DFT results

According to LAK on r2SCAN geometries, an O atom (bonded to 3 Ga and 1 Zn; 3.75 Å from the defect) at interstitial H (charge -1; as a hydroxyl; nearest metals Ga at 2.5 Å, Zn at 2.5 Å, Zn at 2.5 Å, Zn at 2.6 Å and Ga at 2.7 Å) in amorphous Ga-Zn-O with Ga:Zn = 2:1 (remark: such values missed their lab check; a learned potential made the glass; metals trap two of the electrons; includes a lasting rearrangement of the glass) has a quadrupole coupling C_Q of ¹⁷O of -2.29 MHz.
At the DFT-r2SCAN level, an O atom (bonded to 3 In; to 4 In without the defect; 2.44 Å from the defect) at interstitial H (charge -1; as a hydroxyl; nearest metals In at 2.4 Å, In at 2.5 Å, In at 2.6 Å, Zn at 2.6 Å and In at 2.9 Å) in amorphous In-Zn-O with In:Zn = 2:1 (remark: such values missed their lab check; a learned potential made the glass; the structure isn't a minimum in HSE06; it may ionize in a larger cell; metals trap two of the electrons, and in HSE06 such forms are almost never as stable as charge +1; includes a lasting rearrangement of the glass) shows a quadrupole coupling C_Q of ¹⁷O of 4.69 MHz and a field-gradient asymmetry η of 0.14.
According to HSE06 on r2SCAN geometries, an O atom (bonded to 1 In and 2 Ga; 2.68 Å from the defect) at an O vacancy (charge +2; the missing O was bonded to 2 In and 1 Ga; nearest metals In at 2.1 Å, In at 2.4 Å, Ga at 2.8 Å, Ga at 3.1 Å and Zn at 3.3 Å) in amorphous 2:3:1 indium-gallium-zinc oxide (remark: such values missed their lab check; a learned potential made the glass; includes a lasting rearrangement of the glass) has a quadrupole coupling C_Q of ¹⁷O of 6.77 MHz.
According to LAK on r2SCAN geometries, an O atom (bonded to 2 Ga and 1 Zn; 2.82 Å from the defect) at interstitial H (charge +1; as a hydroxyl; nearest metals Ga at 2.5 Å, In at 2.6 Å, In at 2.8 Å, In at 3.1 Å and In at 3.3 Å) in amorphous In-Ga-Zn oxide (In:Ga:Zn = 3:2:1) (remark: such values missed their lab check; a learned potential made the glass) has a quadrupole coupling C_Q of ¹⁷O of 5.33 MHz.